Relaxed structures from a DFT study of C on O's site next to Mo on In's site in In2O3 (Ia-3)

They can include metastable forms and reference structures, such as a clean host or a free molecule. Learned potentials proposed many of the starting structures, and made any amorphous part.

A periodic cell (CIn63MoO95, charge +3), relaxed in HSE06:
160
Lattice="-10.1395 0 10.1395 -10.1395 0 -10.1395 0 -10.1395 -10.1395" pbc="T T T"
In -10.469 -10.137 -17.743
O -8.942 -8.997 -16.776
O -11.698 -8.944 -16.328
In -10.144 -7.601 -15.544
In -7.608 -9.801 -15.201
O -13.648 -8.942 -14.09
O -9.028 -8.577 -14.014
O -11.259 -6.635 -14.009
O -6.268 -9.031 -13.635
In -9.802 -10.125 -12.663
In -12.679 -7.591 -12.675
In -7.608 -7.592 -12.693
In -10.481 -5.066 -12.685
O -11.331 -9.015 -11.685
O -8.947 -6.181 -11.704
O -8.562 -8.941 -11.252
O -14.106 -8.559 -11.335
O -3.95 -8.588 -11.335
O -6.186 -6.643 -11.338
O -11.249 -3.506 -11.344
O -11.704 -6.266 -11.249
In -10.142 -7.597 -10.491
In -12.707 -9.765 -10.173
In -7.609 -5.41 -10.163
In -2.511 -9.804 -10.147
In -12.67 -4.724 -10.147
In -15.23 -7.595 -9.8
In -5.028 -7.588 -9.823
In -10.139 -2.538 -9.797
O -6.611 -8.983 -9.017
O -16.791 -8.929 -9.033
O -1.091 -8.565 -8.951
O -3.495 -6.262 -9.012
O -13.685 -6.235 -9.036
O -8.581 -3.904 -9.021
O -11.695 -1.19 -9.018
O -11.311 -8.532 -8.924
O -9.011 -6.687 -8.93
O -14.082 -3.481 -8.949
O -14.003 -9.022 -8.554
O -3.869 -9.019 -8.587
O -16.427 -6.162 -8.569
O -6.24 -6.183 -8.605
O -11.338 -3.961 -8.578
O -8.938 -1.128 -8.567
In -7.519 -7.557 -7.657
In -10.892 -10.112 -7.582
In -17.748 -7.588 -7.599
In -2.519 -7.608 -7.605
In -12.736 -7.516 -7.604
In -9.813 -5.088 -7.625
In -4.724 -5.08 -7.595
In -14.911 -5.013 -7.63
In -7.61 -2.553 -7.608
In -12.662 -2.525 -7.608
O -8.811 -9.798 -7.117
O -16.473 -3.82 -6.727
O -1.204 -6.169 -6.624
O -11.365 -6.15 -6.606
O -6.283 -3.986 -6.637
O -14.026 -1.1 -6.633
O -16.332 -8.578 -6.267
O -6.284 -8.632 -6.263
O -3.98 -6.67 -6.274
O -14.137 -6.589 -6.264
O -9.031 -3.578 -6.251
O -11.251 -1.568 -6.254
O -8.599 -6.419 -6.207
O -18.722 -6.214 -6.189
O -13.674 -3.861 -6.2
O -3.53 -3.895 -6.172
O -6.651 -1.211 -6.175
O -11.669 -8.879 -6.106
In -15.176 -2.55 -5.397
In -5.094 -2.543 -5.407
In -10.224 -7.489 -5.315
In -2.545 -5.424 -5.058
In -7.616 -4.751 -5.073
In -17.714 -4.701 -5.082
In -12.658 -0.331 -5.06
In -7.504 -9.875 -4.962
In -12.733 -5.371 -5.046
In -15.226 -7.605 -4.73
In -5.069 -7.608 -4.727
In -10.144 -2.542 -4.722
O -13.647 -8.935 -3.959
O -9.008 -8.619 -4.04
O -16.78 -6.259 -3.97
O -6.657 -6.283 -3.978
O -11.723 -3.86 -3.953
O -1.561 -3.869 -3.975
O -16.314 -3.513 -3.885
O -6.199 -3.525 -3.873
O -14.09 -1.55 -3.873
O -3.972 -1.582 -3.867
O -8.576 -1.199 -3.895
O -11.295 -6.591 -3.82
O -6.248 -9.013 -3.481
O -14.03 -6.188 -3.497
O -3.889 -6.187 -3.512
O -19.085 -3.953 -3.546
O -8.955 -3.956 -3.493
O -11.326 -1.113 -3.482
In -12.699 -7.595 -2.511
In -7.611 -7.588 -2.542
In -15.557 -5.071 -2.533
In -10.496 -5.054 -2.521
In -5.416 -5.076 -2.542
In -17.747 -2.554 -2.52
In -7.605 -2.553 -2.533
In -12.69 -2.527 -2.54
In -2.533 -2.549 -2.534
In -14.853 -0.002 -2.518
In -4.717 0 -2.541
O -11.329 -9.011 -1.582
O -8.946 -6.173 -1.57
O -3.88 -3.966 -1.572
O -14.022 -3.947 -1.563
O -16.402 -1.116 -1.572
O -6.237 -1.144 -1.572
O -8.578 -8.935 -1.168
O -6.195 -6.621 -1.201
O -11.27 -3.51 -1.204
O -19.164 -1.563 -1.191
O -11.711 -6.259 -1.1
O -16.776 -3.876 -1.118
O -6.653 -3.871 -1.108
O -13.636 -1.194 -1.095
O -3.501 -1.198 -1.116
O -8.994 -1.524 -1.034
In -5.048 -2.563 -0.353
In -10.138 -7.584 -0.345
In -15.215 -2.531 -0.339
In -7.494 -0.311 -0.086
In -7.593 -5.384 0.007
In -12.698 -4.74 -0.011
In -17.746 -0.341 -0.007
In -10.175 -2.599 0.305
O -11.637 -1.213 1.071
O -9.027 -6.523 1.184
O -8.481 -3.641 1.174
O -14.077 -3.51 1.196
O -16.324 -1.566 1.199
O -6.237 -1.645 1.218
O -11.292 -3.952 1.573
Mo -7.661 -2.384 2.542
C -8.537 -0.825 2.508
In -15.567 0 2.536
In -5.375 0 2.527
In -9.795 -5.056 2.576
In -12.708 -2.59 2.556
O -14.005 -1.109 3.497
O -8.931 -3.388 3.83
O -11.324 -1.581 3.884
O -6.641 -1.297 3.978
In -12.717 -0.359 5.125
In -10.139 -2.528 5.412
O -8.568 -1.207 6.207
O -11.332 -1.119 6.627
In -9.808 -0.008 7.606

A periodic cell (CIn63MoO95, charge +1), relaxed in HSE06:
160
Lattice="-10.1395 0 10.1395 -10.1395 0 -10.1395 0 -10.1395 -10.1395" pbc="T T T"
O -8.944 -9.029 -16.754
O -11.701 -8.941 -16.316
In -10.14 -7.605 -15.544
In -7.597 -9.797 -15.2
O -13.655 -8.954 -14.118
O -9.029 -8.576 -13.974
O -11.252 -6.625 -13.975
O -6.297 -9.009 -13.607
In -4.737 -10.137 -12.664
In -12.675 -7.638 -12.721
In -7.627 -7.554 -12.689
In -10.426 -5.067 -12.695
O -11.321 -8.997 -11.758
O -8.904 -6.139 -11.745
O -14.079 -8.563 -11.354
O -6.177 -6.644 -11.351
O -3.949 -8.581 -11.33
O -11.257 -3.597 -11.329
O -8.787 -8.822 -11.065
O -11.524 -6.427 -11.077
Mo -10.215 -7.665 -10.356
In -12.695 -9.807 -10.183
In -7.59 -5.395 -10.184
In -2.536 -9.802 -10.14
In -12.672 -4.737 -10.111
In -15.214 -7.606 -9.804
In -5.066 -7.603 -9.804
In -10.139 -2.548 -9.801
O -9.059 -6.67 -9.111
O -16.769 -8.947 -9.019
O -6.653 -8.942 -9.048
C -11.052 -8.442 -9.023
O -13.653 -6.26 -9.042
O -3.514 -6.26 -9.018
O -8.58 -3.91 -9.012
O -11.701 -1.204 -9.038
O -1.12 -8.578 -8.938
O -14.096 -3.502 -8.941
O -13.994 -9.027 -8.596
O -3.884 -9.022 -8.574
O -16.405 -6.19 -8.574
O -6.293 -6.188 -8.589
O -11.335 -3.953 -8.57
O -8.945 -1.128 -8.575
In -15.548 -10.138 -7.606
In -17.745 -7.606 -7.598
In -12.674 -7.602 -7.596
In -7.594 -7.614 -7.616
In -2.539 -7.605 -7.599
In -14.869 -5.071 -7.605
In -4.735 -5.068 -7.609
In -9.803 -5.047 -7.594
In -12.678 -2.531 -7.607
In -7.6 -2.534 -7.604
In -10.478 -0.002 -7.605
O -8.928 -9.013 -6.632
O -11.322 -6.175 -6.633
O -1.198 -6.184 -6.617
O -16.404 -3.958 -6.642
O -6.265 -3.956 -6.637
O -14.014 -1.118 -6.645
O -16.319 -8.578 -6.255
O -6.177 -8.574 -6.279
O -14.086 -6.643 -6.275
O -3.958 -6.625 -6.259
O -8.57 -6.256 -6.252
O -9.02 -3.5 -6.258
O -11.252 -1.567 -6.272
O -11.705 -8.944 -6.154
O -18.72 -6.27 -6.174
O -13.643 -3.879 -6.188
O -3.507 -3.868 -6.185
O -6.634 -1.195 -6.182
In -10.138 -7.603 -5.412
In -15.21 -2.537 -5.422
In -5.07 -2.532 -5.411
In -7.599 -9.793 -5.071
In -12.673 -5.412 -5.069
In -2.539 -5.401 -5.07
In -17.74 -4.72 -5.081
In -7.602 -4.723 -5.074
In -12.681 -0.352 -5.086
In -15.209 -7.604 -4.723
In -5.077 -7.6 -4.736
In -10.143 -2.539 -4.729
O -16.766 -6.254 -3.973
O -6.638 -6.261 -3.966
O -11.701 -3.878 -3.957
O -8.581 -1.19 -3.952
O -13.665 -8.948 -3.945
O -9.022 -8.564 -3.876
O -11.252 -6.633 -3.874
O -1.556 -3.883 -3.949
O -16.319 -3.499 -3.882
O -6.183 -3.502 -3.87
O -14.098 -1.569 -3.885
O -3.961 -1.571 -3.864
O -6.265 -9.015 -3.511
O -14.01 -6.185 -3.51
O -3.861 -6.191 -3.486
O -19.07 -3.929 -3.528
O -8.941 -3.949 -3.499
O -11.351 -1.121 -3.515
In -15.543 -5.062 -2.55
In -14.879 -0.008 -2.558
In -9.828 -0.01 -2.563
In -9.8 -10.138 -2.535
In -12.673 -7.605 -2.534
In -7.61 -7.604 -2.534
In -10.48 -5.07 -2.531
In -5.417 -5.071 -2.533
In -2.539 -2.556 -2.533
In -17.736 -2.521 -2.549
In -12.682 -2.547 -2.548
In -7.603 -2.524 -2.533
O -11.335 -9.025 -1.565
O -8.945 -6.187 -1.561
O -14.01 -3.956 -1.566
O -16.409 -1.106 -1.567
O -3.858 -3.991 -1.55
O -6.293 -1.084 -1.546
O -6.187 -6.635 -1.199
O -11.248 -3.492 -1.197
O -19.175 -1.584 -1.197
O -9.032 -1.501 -1.196
O -8.576 -8.951 -1.113
O -11.707 -6.261 -1.111
O -16.762 -3.86 -1.129
O -6.633 -3.864 -1.115
O -13.652 -1.194 -1.138
O -3.511 -1.213 -1.114
In -10.143 -7.607 -0.339
In -15.21 -2.532 -0.346
In -5.075 -2.534 -0.336
In -7.608 -5.414 0.001
In -12.674 -4.724 0.002
In -17.749 -0.346 0.002
In -7.638 -0.341 0.032
In -10.146 -2.528 0.342
O -8.581 -3.877 1.102
O -11.716 -1.161 1.101
O -9.028 -6.64 1.203
O -14.098 -3.499 1.192
O -16.325 -1.567 1.193
O -6.192 -1.563 1.198
O -11.34 -3.94 1.568
O -8.951 -1.142 1.583
In -9.803 -5.07 2.534
In -12.684 -2.524 2.532
In -7.603 -2.547 2.534
In -5.414 -0.006 2.531
In -10.469 -0.01 2.559
O -14.014 -1.106 3.508
O -9.029 -3.508 3.866
O -11.257 -1.562 3.872
O -6.636 -1.195 3.953
In -12.68 -0.344 5.086
In -10.137 -2.528 5.405
O -8.578 -1.181 6.183
O -11.339 -1.131 6.647

A periodic cell (CIn63MoO95, charge +3), relaxed in DD-r2SCAN (23.2% exact exchange):
160
Lattice="-10.079 0 10.079 -10.079 0 -10.079 0 -10.079 -10.079" pbc="T T T"
In -10.401 -10.076 -17.637
O -8.882 -8.945 -16.676
O -11.623 -8.886 -16.228
In -10.078 -7.553 -15.451
In -7.559 -9.743 -15.111
O -13.56 -8.887 -14.008
O -8.973 -8.524 -13.928
O -11.185 -6.595 -13.923
O -6.228 -8.98 -13.553
In -9.739 -10.065 -12.587
In -12.599 -7.546 -12.599
In -7.559 -7.545 -12.618
In -10.413 -5.035 -12.61
O -11.261 -8.965 -11.615
O -8.888 -6.14 -11.634
O -14.019 -8.507 -11.267
O -3.925 -8.537 -11.27
O -6.142 -6.604 -11.272
O -11.175 -3.484 -11.279
O -8.506 -8.883 -11.181
O -11.63 -6.231 -11.179
In -10.078 -7.55 -10.428
In -12.625 -9.709 -10.111
In -2.49 -9.745 -10.087
In -7.558 -5.378 -10.1
In -12.59 -4.695 -10.087
In -4.995 -7.543 -9.764
In -15.134 -7.548 -9.741
In -10.073 -2.522 -9.74
O -16.686 -8.872 -8.982
O -6.564 -8.927 -8.964
O -13.598 -6.2 -8.984
O -3.469 -6.227 -8.962
O -8.525 -3.878 -8.97
O -11.62 -1.185 -8.968
O -11.231 -8.483 -8.869
O -1.076 -8.513 -8.895
O -8.955 -6.648 -8.874
O -13.996 -3.458 -8.894
O -6.202 -6.146 -8.552
O -13.911 -8.97 -8.502
O -3.836 -8.968 -8.535
O -16.327 -6.12 -8.515
O -11.268 -3.941 -8.526
O -8.878 -1.117 -8.517
In -5.333 -10.077 -7.564
In -2.498 -7.561 -7.561
In -17.638 -7.542 -7.555
In -12.653 -7.474 -7.558
In -7.473 -7.519 -7.607
In -9.75 -5.059 -7.58
In -14.817 -4.983 -7.584
In -4.693 -5.05 -7.551
In -12.58 -2.51 -7.562
In -7.56 -2.537 -7.562
In -10.809 -10.055 -7.539
O -8.737 -9.707 -7.055
O -16.372 -3.794 -6.687
O -11.293 -6.112 -6.568
O -1.193 -6.127 -6.585
O -6.243 -3.965 -6.599
O -13.93 -1.092 -6.593
O -6.232 -8.577 -6.224
O -16.228 -8.526 -6.232
O -14.05 -6.551 -6.229
O -3.953 -6.629 -6.239
O -8.541 -6.381 -6.165
O -13.586 -3.838 -6.162
O -8.975 -3.555 -6.217
O -11.174 -1.557 -6.219
O -11.592 -8.829 -6.07
O -18.605 -6.178 -6.15
O -3.504 -3.868 -6.134
O -6.607 -1.205 -6.136
In -15.078 -2.535 -5.363
In -5.059 -2.528 -5.375
In -10.156 -7.448 -5.286
In -17.603 -4.673 -5.053
In -2.527 -5.39 -5.029
In -12.651 -5.341 -5.017
In -7.566 -4.725 -5.044
In -12.576 -0.327 -5.029
In -7.454 -9.813 -4.932
In -15.13 -7.559 -4.702
In -5.034 -7.562 -4.698
In -10.077 -2.527 -4.695
O -8.95 -8.567 -4.008
O -6.612 -6.246 -3.956
O -1.549 -3.844 -3.954
O -13.56 -8.878 -3.939
O -16.676 -6.223 -3.949
O -11.648 -3.836 -3.936
O -16.21 -3.491 -3.861
O -8.52 -1.193 -3.875
O -11.22 -6.554 -3.797
O -6.155 -3.503 -3.849
O -3.946 -1.571 -3.844
O -14.004 -1.54 -3.847
O -6.206 -8.959 -3.455
O -13.94 -6.148 -3.476
O -3.859 -6.147 -3.49
O -18.965 -3.933 -3.525
O -8.894 -3.935 -3.473
O -11.255 -1.105 -3.461
In -12.619 -7.55 -2.496
In -7.561 -7.541 -2.525
In -15.46 -5.042 -2.518
In -10.428 -5.026 -2.509
In -5.38 -5.045 -2.526
In -17.638 -2.538 -2.506
In -12.611 -2.513 -2.527
In -7.554 -2.537 -2.518
In -2.514 -2.532 -2.519
In -14.76 0 -2.502
In -4.684 0.001 -2.528
O -11.258 -8.959 -1.573
O -8.886 -6.131 -1.56
O -13.932 -3.927 -1.556
O -3.85 -3.944 -1.563
O -16.303 -1.107 -1.564
O -6.196 -1.134 -1.564
O -8.522 -8.879 -1.157
O -6.152 -6.58 -1.193
O -11.197 -3.489 -1.204
O -19.048 -1.553 -1.188
O -11.636 -6.224 -1.091
O -16.672 -3.852 -1.109
O -6.61 -3.843 -1.097
O -13.55 -1.19 -1.086
O -3.474 -1.192 -1.107
O -8.936 -1.513 -1.032
In -5.013 -2.546 -0.351
In -10.071 -7.538 -0.341
In -15.121 -2.517 -0.337
In -7.443 -0.303 -0.088
In -7.545 -5.348 0.009
In -12.619 -4.712 -0.012
In -17.636 -0.337 -0.007
In -10.115 -2.584 0.296
O -11.564 -1.208 1.061
O -8.972 -6.484 1.179
O -8.431 -3.617 1.166
O -13.994 -3.489 1.189
O -16.22 -1.556 1.193
O -6.193 -1.633 1.213
O -11.226 -3.931 1.559
In -12.628 -2.574 2.537
Mo -7.614 -2.359 2.53
C -8.48 -0.797 2.498
In -15.469 0 2.521
In -9.733 -5.022 2.56
O -13.914 -1.099 3.474
O -8.879 -3.369 3.806
O -11.245 -1.572 3.857
O -6.588 -1.283 3.959
In -12.635 -0.355 5.09
In -10.076 -2.513 5.38
O -8.512 -1.202 6.162
O -11.262 -1.108 6.587
In -9.744 -0.007 7.559

A periodic cell (CIn63MoO95, charge +1), relaxed in DD-r2SCAN (23.2% exact exchange):
160
Lattice="-10.079 0 10.079 -10.079 0 -10.079 0 -10.079 -10.079" pbc="T T T"
O -8.887 -8.977 -16.655
O -11.631 -8.885 -16.215
In -10.079 -7.559 -15.449
In -7.551 -9.739 -15.109
O -13.572 -8.896 -14.034
O -8.977 -8.524 -13.89
O -11.182 -6.586 -13.892
O -6.26 -8.959 -13.524
In -4.708 -10.077 -12.587
In -12.601 -7.585 -12.642
In -7.581 -7.514 -12.606
In -10.367 -5.036 -12.617
O -11.253 -8.944 -11.688
O -8.851 -6.1 -11.671
O -13.995 -8.512 -11.286
O -3.928 -8.529 -11.264
O -6.137 -6.603 -11.283
O -11.187 -3.568 -11.262
O -8.72 -8.774 -11.008
O -11.469 -6.379 -11.02
Mo -10.155 -7.619 -10.298
In -12.619 -9.751 -10.123
In -2.52 -9.744 -10.078
In -7.541 -5.36 -10.12
In -12.596 -4.71 -10.052
In -15.122 -7.56 -9.744
In -5.034 -7.557 -9.745
In -10.078 -2.532 -9.743
O -16.667 -8.891 -8.967
O -6.611 -8.886 -8.996
C -10.979 -8.387 -8.967
O -8.999 -6.624 -9.049
O -13.57 -6.227 -8.985
O -3.49 -6.224 -8.967
O -8.527 -3.88 -8.961
O -11.63 -1.199 -8.985
O -1.109 -8.526 -8.883
O -14.014 -3.482 -8.885
O -13.905 -8.977 -8.543
O -3.857 -8.97 -8.521
O -16.309 -6.15 -8.521
O -6.254 -6.146 -8.535
O -11.269 -3.935 -8.519
O -8.889 -1.116 -8.523
In -15.454 -10.078 -7.559
In -17.638 -7.56 -7.551
In -7.549 -7.568 -7.572
In -2.522 -7.559 -7.554
In -14.781 -5.041 -7.559
In -9.744 -5.02 -7.552
In -4.706 -5.037 -7.563
In -12.601 -2.517 -7.561
In -7.555 -2.519 -7.558
In -10.414 -0.001 -7.559
In -12.604 -7.558 -7.542
O -8.873 -8.962 -6.592
O -11.258 -6.137 -6.593
O -1.191 -6.144 -6.579
O -16.308 -3.937 -6.601
O -6.229 -3.934 -6.597
O -13.928 -1.108 -6.605
O -16.218 -8.526 -6.219
O -6.138 -8.522 -6.244
O -14.008 -6.602 -6.234
O -3.936 -6.586 -6.224
O -8.519 -6.221 -6.21
O -8.97 -3.48 -6.223
O -11.182 -1.558 -6.236
O -11.635 -8.89 -6.114
O -18.607 -6.234 -6.134
O -13.56 -3.854 -6.148
O -3.485 -3.842 -6.145
O -6.595 -1.189 -6.142
In -10.076 -7.556 -5.378
In -15.118 -2.521 -5.389
In -5.04 -2.517 -5.377
In -12.604 -0.348 -5.055
In -7.553 -9.735 -5.04
In -12.597 -5.379 -5.037
In -2.523 -5.368 -5.039
In -17.634 -4.693 -5.049
In -7.558 -4.696 -5.044
In -15.12 -7.558 -4.691
In -5.046 -7.554 -4.708
In -10.082 -2.524 -4.701
O -13.581 -8.893 -3.924
O -8.97 -8.513 -3.851
O -16.669 -6.22 -3.947
O -6.6 -6.226 -3.944
O -11.631 -3.852 -3.935
O -1.547 -3.857 -3.926
O -16.218 -3.478 -3.856
O -14.016 -1.559 -3.859
O -8.528 -1.186 -3.931
O -11.181 -6.594 -3.848
O -6.144 -3.48 -3.845
O -3.94 -1.562 -3.837
O -6.229 -8.964 -3.489
O -13.924 -6.146 -3.486
O -3.837 -6.149 -3.466
O -18.954 -3.91 -3.503
O -8.886 -3.929 -3.478
O -11.284 -1.11 -3.492
In -9.741 -10.077 -2.52
In -12.597 -7.56 -2.518
In -7.563 -7.558 -2.518
In -15.45 -5.032 -2.533
In -10.417 -5.04 -2.515
In -5.384 -5.039 -2.518
In -17.63 -2.505 -2.533
In -12.606 -2.532 -2.533
In -7.558 -2.511 -2.517
In -2.523 -2.539 -2.515
In -14.789 -0.006 -2.542
In -9.765 -0.01 -2.547
O -11.269 -8.973 -1.555
O -8.888 -6.147 -1.552
O -13.924 -3.935 -1.556
O -16.311 -1.095 -1.557
O -3.833 -3.969 -1.54
O -6.256 -1.077 -1.538
O -6.145 -6.596 -1.193
O -11.178 -3.47 -1.192
O -19.062 -1.573 -1.192
O -8.981 -1.496 -1.189
O -8.523 -8.895 -1.103
O -11.636 -6.226 -1.101
O -16.662 -3.834 -1.119
O -6.594 -3.84 -1.105
O -13.568 -1.19 -1.129
O -3.489 -1.207 -1.103
In -10.081 -7.561 -0.336
In -15.118 -2.516 -0.343
In -5.044 -2.519 -0.333
In -7.561 -5.381 0.002
In -12.597 -4.695 0.002
In -17.642 -0.342 0.002
In -7.59 -0.337 0.03
In -10.084 -2.513 0.341
O -8.528 -3.851 1.094
O -11.644 -1.153 1.095
O -8.976 -6.6 1.198
O -14.015 -3.477 1.188
O -16.224 -1.557 1.189
O -6.151 -1.554 1.193
O -11.273 -3.918 1.56
O -8.894 -1.131 1.574
In -9.744 -5.04 2.519
In -12.608 -2.509 2.518
In -7.556 -2.532 2.52
In -5.38 -0.005 2.516
In -10.404 -0.016 2.552
O -13.928 -1.097 3.488
O -8.977 -3.486 3.843
O -11.188 -1.556 3.85
O -6.596 -1.189 3.933
In -12.605 -0.342 5.058
In -10.076 -2.515 5.376
O -8.526 -1.176 6.143
O -11.272 -1.12 6.609

A periodic cell (CIn63MoO95, charge +3), relaxed in r2SCAN:
160
Lattice="-10.1569 0 10.1569 -10.1569 0 -10.1569 0 -10.1569 -10.1569" pbc="T T T"
In -10.482 -10.154 -17.774
O -8.953 -9.01 -16.806
O -11.715 -8.957 -16.355
In -10.157 -7.613 -15.569
In -7.618 -9.818 -15.228
O -13.663 -8.957 -14.114
O -9.041 -8.59 -14.036
O -11.273 -6.647 -14.031
O -6.275 -9.048 -13.657
In -9.815 -10.144 -12.684
In -12.696 -7.605 -12.694
In -7.617 -7.607 -12.713
In -10.493 -5.075 -12.706
O -11.348 -9.034 -11.706
O -8.957 -6.191 -11.726
O -14.127 -8.572 -11.353
O -3.954 -8.602 -11.357
O -6.191 -6.657 -11.359
O -11.263 -3.511 -11.364
O -8.571 -8.956 -11.266
O -11.719 -6.279 -11.266
In -10.155 -7.612 -10.508
In -12.724 -9.786 -10.187
In -2.508 -9.819 -10.166
In -7.616 -5.422 -10.177
In -12.686 -4.733 -10.164
In -15.25 -7.607 -9.815
In -5.033 -7.602 -9.839
In -10.151 -2.543 -9.815
O -13.698 -6.25 -9.05
O -6.608 -8.997 -9.033
O -16.818 -8.941 -9.049
O -1.082 -8.576 -8.965
O -3.494 -6.274 -9.029
O -8.589 -3.91 -9.038
O -14.1 -3.486 -8.964
O -11.711 -1.193 -9.036
O -11.313 -8.559 -8.938
O -9.022 -6.701 -8.945
O -14.024 -9.039 -8.568
O -3.862 -9.035 -8.601
O -16.451 -6.167 -8.579
O -6.249 -6.197 -8.616
O -11.352 -3.97 -8.59
O -8.948 -1.128 -8.581
In -7.533 -7.584 -7.664
In -5.371 -10.152 -7.624
In -10.863 -10.149 -7.602
In -17.776 -7.598 -7.613
In -2.516 -7.619 -7.619
In -12.746 -7.543 -7.616
In -9.823 -5.1 -7.638
In -4.73 -5.09 -7.608
In -14.929 -5.023 -7.645
In -7.619 -2.558 -7.621
In -12.677 -2.531 -7.622
O -8.776 -9.754 -7.091
O -16.503 -3.809 -6.752
O -11.379 -6.164 -6.621
O -1.201 -6.177 -6.635
O -6.29 -3.993 -6.649
O -14.042 -1.104 -6.645
O -16.357 -8.589 -6.279
O -6.267 -8.639 -6.27
O -3.977 -6.679 -6.285
O -14.156 -6.606 -6.278
O -9.044 -3.58 -6.264
O -11.264 -1.571 -6.267
O -8.604 -6.426 -6.214
O -18.748 -6.221 -6.198
O -13.695 -3.871 -6.212
O -3.529 -3.898 -6.183
O -6.661 -1.212 -6.186
O -11.675 -8.908 -6.125
In -15.197 -2.552 -5.408
In -5.099 -2.547 -5.416
In -10.233 -7.509 -5.331
In -12.749 -5.385 -5.058
In -2.547 -5.431 -5.066
In -7.626 -4.76 -5.082
In -17.739 -4.707 -5.092
In -12.674 -0.33 -5.067
In -7.515 -9.883 -4.978
In -15.248 -7.619 -4.738
In -5.07 -7.62 -4.734
In -10.156 -2.547 -4.731
O -13.665 -8.949 -3.97
O -9.02 -8.628 -4.036
O -16.808 -6.271 -3.979
O -6.662 -6.291 -3.984
O -11.741 -3.868 -3.967
O -1.561 -3.875 -3.982
O -16.338 -3.517 -3.896
O -6.206 -3.526 -3.877
O -14.113 -1.552 -3.881
O -3.976 -1.584 -3.873
O -8.586 -1.2 -3.905
O -11.31 -6.608 -3.83
O -19.113 -3.961 -3.553
O -6.255 -9.027 -3.483
O -14.05 -6.198 -3.503
O -3.889 -6.196 -3.514
O -8.965 -3.963 -3.498
O -11.342 -1.116 -3.487
In -12.716 -7.61 -2.518
In -7.62 -7.599 -2.546
In -15.582 -5.082 -2.539
In -10.51 -5.066 -2.531
In -5.422 -5.083 -2.545
In -17.775 -2.556 -2.527
In -7.614 -2.554 -2.535
In -2.534 -2.551 -2.539
In -12.711 -2.533 -2.549
In -14.876 0 -2.522
In -4.724 -0.001 -2.544
O -11.343 -9.026 -1.586
O -8.956 -6.179 -1.573
O -14.044 -3.956 -1.571
O -3.881 -3.973 -1.575
O -16.429 -1.117 -1.578
O -6.249 -1.141 -1.565
O -8.587 -8.948 -1.165
O -6.201 -6.632 -1.2
O -11.29 -3.518 -1.214
O -19.195 -1.565 -1.196
O -11.728 -6.272 -1.104
O -16.804 -3.883 -1.121
O -6.662 -3.874 -1.106
O -13.655 -1.199 -1.098
O -3.501 -1.2 -1.116
O -9.011 -1.531 -1.045
In -5.052 -2.564 -0.352
In -10.149 -7.594 -0.345
In -15.239 -2.537 -0.341
In -7.518 -0.313 -0.067
In -7.602 -5.39 0.007
In -12.718 -4.75 -0.014
In -17.773 -0.34 -0.007
In -10.201 -2.601 0.295
O -11.666 -1.223 1.069
O -9.04 -6.525 1.188
O -8.486 -3.624 1.175
O -14.101 -3.517 1.195
O -6.235 -1.654 1.229
O -16.348 -1.57 1.2
O -11.306 -3.961 1.571
Mo -7.674 -2.376 2.545
C -8.549 -0.78 2.505
In -15.592 0.001 2.54
In -9.811 -5.06 2.586
In -12.728 -2.591 2.556
O -14.028 -1.11 3.502
O -8.945 -3.387 3.834
O -11.337 -1.59 3.89
O -6.647 -1.294 3.987
In -12.732 -0.357 5.126
In -10.154 -2.53 5.423
O -8.577 -1.208 6.211
O -11.349 -1.118 6.64
In -9.819 -0.005 7.617
